Simulation summary

At the r2SCAN with HSE06 band edges level, a N-for-S substitution (NS) in orthorhombic CoAsS in Pmn2$_{1}$, No. 31 (under the most favorable growth conditions for the defect) shows a formation energy with Fermi level at valence band top (charge 0) of 2.80 eV and a formation energy with Fermi level at valence band top (charge -1) of 2.81 eV. At the r2SCAN with HSE06 band edges level, interstitial Li in Nb2O2(SO4)3 in Pna21 (in the growth that favours it most) shows a formation energy with Fermi level at valence band top (charge +1) of -2.62 eV and a formation energy with Fermi level at valence band top (charge 0) of 1.25 eV. At the r2SCAN+rVV10 with HSE06 band edges level, a vacancy on the Al sublattice (VAl) in trigonal AlSiSe$_{3}$ in P$\bar{3}$1m, No. 162 (under the most favorable growth conditions for the defect) (remark: further charges may be stable) shows a formation energy with Fermi level at valence band top (charge 0) of 4.08 eV, a formation energy with Fermi level at valence band top (charge -2) of 5.56 eV and a formation energy with Fermi level at valence band top (charge -3) of 7.45 eV. According to r2SCAN+rVV10 with HSE06 band edges, a Dy-for-Ca substitution (DyCa) in monoclinic AgCaSbTe$_{3}$ in P2$_{1}$/m, No. 11 (under the most favorable growth conditions for the defect) has a formation energy with Fermi level at valence band top (charge +1) of -0.25 eV and a formation energy with Fermi level at valence band top (charge -1) of 1.79 eV. At the r2SCAN with HSE06 band edges level, a C-for-O substitution (CO) in tetragonal AgKO in I4/mmm, No. 139 (under the most favorable growth conditions for the defect) shows a formation energy with Fermi level at valence band top (charge +2) of 6.86 eV, a formation energy with Fermi level at valence band top (charge +1) of 6.93 eV, a formation energy with Fermi level at valence band top (charge 0) of 8.58 eV and a formation energy with Fermi level at valence band top (charge -1) of 10.88 eV. According to r2SCAN with HSE06 band edges, Sc on the Cu site (ScCu) in delafossite ScCuO$_{2}$ in R$\bar{3}$m, No. 166 (under the most favorable growth conditions for the defect) has a formation energy with Fermi level at valence band top (charge +2) of 1.61 eV, a formation energy with Fermi level at valence band top (charge +1) of 3.73 eV, a formation energy with Fermi level at valence band top (charge 0) of 6.16 eV, a formation energy with Fermi level at valence band top (charge -1) of 9.05 eV, a formation energy with Fermi level at valence band top (charge -2) of 12.22 eV and a formation energy with Fermi level at valence band top (charge -3) of 15.86 eV. According to r2SCAN with HSE06 band edges, Se on Br's site in Pb2(BO3)Br in P321 (in the growth that favours it most) has a formation energy with Fermi level at valence band top (charge +3) of -0.35 eV, a formation energy with Fermi level at valence band top (charge +2) of 0.17 eV, a formation energy with Fermi level at valence band top (charge +1) of 0.36 eV, a formation energy with Fermi level at valence band top (charge 0) of 1.24 eV and a formation energy with Fermi level at valence band top (charge -1) of 2.58 eV. According to r2SCAN+rVV10 with HSE06 band edges, a Sr self-interstitial (Sr$_{i}$) in orthorhombic AlSr$_{3}$As$_{3}$ in Cmce, No. 64 (under the most favorable growth conditions for the defect) (remark: further charges may be stable) has a formation energy with Fermi level at valence band top (charge +2) of 1.05 eV, a formation energy with Fermi level at valence band top (charge +1) of 2.51 eV and a formation energy with Fermi level at valence band top (charge 0) of 4.06 eV. According to r2SCAN with HSE06 band edges, Bi on the S site (BiS) in rhombohedral BiAgS$_{2}$ in R$\bar{3}$m, No. 166 (under the most favorable growth conditions for the defect) (remark: further charges may be stable) has a formation energy with Fermi level at valence band top (charge +3) of 1.18 eV, a formation energy with Fermi level at valence band top (charge +2) of 1.61 eV, a formation energy with Fermi level at valence band top (charge 0) of 2.51 eV and a formation energy with Fermi level at valence band top (charge -1) of 2.53 eV. At the r2SCAN with HSE06 band edges level, a vacancy on the O sublattice (VO) in trigonal SnTi$_{2}$O$_{6}$ in P$\bar{3}$1m, No. 162 (under the most favorable growth conditions for the defect) (remark: further charges may be stable) shows a formation energy with Fermi level at valence band top (charge +2) of -3.82 eV, a formation energy with Fermi level at valence band top (charge +1) of -0.99 eV and a formation energy with Fermi level at valence band top (charge 0) of 1.56 eV. According to r2SCAN+rVV10 with HSE06 band edges, As on Se's site in As2Se3 in P-1 (site 2i at 0.23 0.38 0.24, in the growth that favours it most) has a formation energy with Fermi level at valence band top (charge +1) of 0.56 eV, a formation energy with Fermi level at valence band top (charge 0) of 1.04 eV and a formation energy with Fermi level at valence band top (charge -1) of 1.94 eV. At the r2SCAN with HSE06 band edges level, a Na self-interstitial (Na$_{i}$) in tetragonal KNa$_{2}$O$_{2}$H in I4mm, No. 107 (under the most favorable growth conditions for the defect) shows a formation energy with Fermi level at valence band top (charge +1) of -1.42 eV and a formation energy with Fermi level at valence band top (charge 0) of 2.38 eV.